Calculated properties

r2SCAN meta-GGA gives monoclinic Mg2CuAuAs2 (Pm, #6) a single-crystal elastic constant C44 of 25.2 GPa, a single-crystal elastic constant C55 of 24.8 GPa, a single-crystal elastic constant C66 of 33.5 GPa, a single-crystal elastic constant C15 of -13.0 GPa, a single-crystal elastic constant C25 of 13.4 GPa and a single-crystal elastic constant C35 of 1.1 GPa.
r2SCAN meta-GGA gives LaNiRh2B (P4/mmm) a single-crystal elastic constant C11 of 281 GPa, a single-crystal elastic constant C12 of 124 GPa, a single-crystal elastic constant C13 of 106 GPa, a single-crystal elastic constant C33 of 266 GPa, a single-crystal elastic constant C44 of 37.7 GPa and a single-crystal elastic constant C66 of 52.2 GPa.
r2SCAN meta-GGA predicts that Cu$_6$Sn$_5$ (No. 15) has a single-crystal elastic constant C46 of -0.5 GPa.
r2SCAN+U predicts that BiFO$_3$V (No. 14) has a single-crystal elastic constant C46 of 0.4 GPa.
r2SCAN meta-GGA predicts that CaYIn4O8 (R3m) has a single-crystal elastic constant C11 of 192 GPa, a single-crystal elastic constant C12 of 106 GPa, a single-crystal elastic constant C13 of 97.7 GPa, a single-crystal elastic constant C33 of 203 GPa, a single-crystal elastic constant C44 of 35.5 GPa and a single-crystal elastic constant C14 of 7.9 GPa.
r2SCAN+rVV10 gives As$_2$SbTeY$_4$ (No. 10) a single-crystal elastic constant C44 of 65.1 GPa, a single-crystal elastic constant C55 of 65.3 GPa, a single-crystal elastic constant C66 of 50.5 GPa, a single-crystal elastic constant C15 of -21.1 GPa, a single-crystal elastic constant C25 of 21.0 GPa and a single-crystal elastic constant C35 of -0.3 GPa.
r2SCAN meta-GGA gives Ca2Rh3Pt (R-3m) a single-crystal elastic constant C11 of 226 GPa, a single-crystal elastic constant C12 of 106 GPa, a single-crystal elastic constant C13 of 90.7 GPa, a single-crystal elastic constant C33 of 247 GPa, a single-crystal elastic constant C44 of 65.2 GPa and a single-crystal elastic constant C14 of 14.5 GPa.
r2SCAN meta-GGA gives Y4Zn2S (C2/m) a single-crystal elastic constant C44 of 34.8 GPa, a single-crystal elastic constant C55 of 43.1 GPa, a single-crystal elastic constant C66 of 57.9 GPa, a single-crystal elastic constant C15 of 1.3 GPa, a single-crystal elastic constant C25 of 3.2 GPa and a single-crystal elastic constant C35 of 2.4 GPa.
r2SCAN meta-GGA gives AuS$_6$Y$_3$ (No. 2) a single-crystal elastic constant C45 of 0.0 GPa, a single-crystal elastic constant C46 of 7.5 GPa and a single-crystal elastic constant C56 of -1.2 GPa.
r2SCAN meta-GGA predicts that Ag$_4$InSc$_5$ (No. 123) has a single-crystal elastic constant C11 of 114 GPa, a single-crystal elastic constant C12 of 68.2 GPa, a single-crystal elastic constant C13 of 74.1 GPa, a single-crystal elastic constant C33 of 109 GPa, a single-crystal elastic constant C44 of 52.4 GPa and a single-crystal elastic constant C66 of 50.6 GPa.
r2SCAN meta-GGA predicts that Cu$_2$Ge$_2$Sc (No. 139) has a single-crystal elastic constant C11 of 175 GPa, a single-crystal elastic constant C12 of 73.6 GPa, a single-crystal elastic constant C13 of 83.0 GPa, a single-crystal elastic constant C33 of 211 GPa, a single-crystal elastic constant C44 of 63.6 GPa and a single-crystal elastic constant C66 of 43.5 GPa.
r2SCAN meta-GGA predicts that As$_4$Ir$_3$La$_2$Ru (No. 115) has a single-crystal elastic constant C11 of 243 GPa, a single-crystal elastic constant C12 of 119 GPa, a single-crystal elastic constant C13 of 120 GPa, a single-crystal elastic constant C33 of 253 GPa, a single-crystal elastic constant C44 of 76.3 GPa and a single-crystal elastic constant C66 of 73.4 GPa.